Mg2IrSi2 in No. 12
functional: DFT (r2SCAN)
Fermi-level density of states: 0.26 per eV per atom

La2Pt5B in I4mm
functional: DFT (r2SCAN)
Fermi-level density of states: 0.23 per eV per atom

MgGa5 in No. 8
functional: DFT (r2SCAN)
Fermi-level density of states: 0.35 per eV per atom

Ti8C4N3 in No. 12
functional: DFT (r2SCAN)
Fermi-level density of states: 0.29 per eV per atom

CaNiCu2 in R-3m
functional: DFT (r2SCAN)
Fermi-level density of states: 0.50 per eV per atom

Au4SnBi2Sb in I4/mmm
functional: r2SCAN+rVV10
Fermi-level density of states: 0.40 per eV per atom

La3Zn3Ge in No. 44
functional: DFT (r2SCAN)
Fermi-level density of states: 0.78 per eV per atom

FePt2 in P-62m
functional: DFT (r2SCAN)
Fermi-level density of states: 0.55 per eV per atom

Sc3Ag2Al4 in No. 12
functional: DFT (r2SCAN)
Fermi-level density of states: 0.61 per eV per atom

Fe4Ni15Si in No. 123
functional: DFT (r2SCAN)
Fermi-level density of states: 0.62 per eV per atom

CaMg7Ag5 in No. 44
functional: DFT (r2SCAN)
Fermi-level density of states: 0.37 per eV per atom

CaLaPd4Ga2 in No. 187
functional: DFT (r2SCAN)
Fermi-level density of states: 0.47 per eV per atom

Bi3Te2Se in No. 164
functional: r2SCAN+rVV10
Fermi-level density of states: 0.028 per eV per atom

ZrMnCo2Ir2Al2 in P-4m2
functional: DFT (r2SCAN)
Fermi-level density of states: 0.18 per eV per atom

Sc2Pd9Bi in No. 123
functional: DFT (r2SCAN)
Fermi-level density of states: 0.19 per eV per atom

YPd3As2 in No. 12
functional: DFT (r2SCAN)
Fermi-level density of states: 0.42 per eV per atom

Mg4GaGe3 in No. 25
functional: DFT (r2SCAN)
Fermi-level density of states: 0.29 per eV per atom

Fe2Rh9Cu in P4/mmm
functional: DFT (r2SCAN)
Fermi-level density of states: 0.94 per eV per atom

SrY2Ga6 in P6/mmm
functional: DFT (r2SCAN)
Fermi-level density of states: 0.39 per eV per atom

Ca2Mg3Zn in No. 194
functional: DFT (r2SCAN)
Fermi-level density of states: 0.56 per eV per atom

BaGa4 in No. 139
functional: DFT (r2SCAN)
Fermi-level density of states: 0.25 per eV per atom

YAu6In2 in No. 12
functional: DFT (r2SCAN)
Fermi-level density of states: 0.33 per eV per atom

Au2SnTe in No. 11
functional: r2SCAN+rVV10
Fermi-level density of states: 0.27 per eV per atom

Y3Cu3Ga8 in Immm
functional: DFT (r2SCAN)
Fermi-level density of states: 0.29 per eV per atom

SrAg2Ga3 in No. 63
functional: DFT (r2SCAN)
Fermi-level density of states: 0.21 per eV per atom

BaSr3Ca4 in No. 71
functional: DFT (r2SCAN)
Fermi-level density of states: 0.75 per eV per atom

TiZn3 in No. 194
functional: DFT (r2SCAN)
Fermi-level density of states: 0.48 per eV per atom

AgIn2 in No. 65
functional: DFT (r2SCAN)
Fermi-level density of states: 0.35 per eV per atom

FeNi12Zn3 in No. 123
functional: DFT (r2SCAN)
Fermi-level density of states: 0.64 per eV per atom

Cs2BaCu3F12 in C2/m
functional: DFT (r2SCAN)
Fermi-level density of states: 0.20 per eV per atom

Gd2InGe2 in No. 127
functional: DFT (r2SCAN)
Fermi-level density of states: 0.50 per eV per atom

Hg3CdH4 in No. 71
functional: r2SCAN+rVV10
Fermi-level density of states: 0.17 per eV per atom